First-principles data

| compound | space group | case | method | remark | mean outward shift of the defect site's first shell of neighbours [Å] | largest shift of a host atom [Å] |
|---|---|---|---|---|---|---|
| Br<sub>3</sub>CsV | P6<sub>3</sub>/mmc | neutral Vac<sub>Cs</sub> defect, 30-atom host supercell | r2SCAN meta-GGA | not the ground state | 0.029 | 0.057 |
| ordered W<sub>0.5</sub>Mo<sub>0.5</sub>Se<sub>1.5</sub>Te<sub>0.5</sub> | P3m1 | neutral Se<sub>Te</sub> defect, 24-atom host supercell | PBE+D3(BJ) | - | -0.032 | 0.032 |